Calculated properties

compound; space group; system; functional; calculated E_gap [eV]
La2NiPt0.5Ti0.5O6; P21/c; random alloy; HSE06; 3.80
CuRh₀.₇₆₇In₀.₂₃₃O₂; R3̄m; configurationally random alloy; HSE06; 2.47
AgInS₁.₂₅Te₀.₇₅; I4̄2d; configurationally random alloy; HSE06; 1.13
GaSb0.889P0.111; F-43m; random alloy; HSE06; 0.91
ThPd2Ge2; I4/mmm; -; r2SCAN; 0.00
orthorhombic Sn₃SbF₉; Pbcm; -; r2SCAN; 3.90
Mo₀.₂₃₈Zr₀.₇₆₂S₂; P3̄m1; configurationally random alloy; HSE06; 0.65
Ca5FeSi6O18; P-1; -; r2SCAN+U; 3.50
Ti₀.₃₇₅Zr₀.₆₂₅O₂; P2₁/c; configurationally random alloy; HSE06; 4.36
ZnSiP₀.₇₅As₁.₂₅; I4̄2d; configurationally random alloy; HSE06; 1.76
Ni1.5Co0.5GeO4; Fd-3m; random alloy; HSE06; 3.46
ZnGa₁.₅Al₀.₅O₄; Fd3̄m; configurationally random alloy; HSE06; 4.73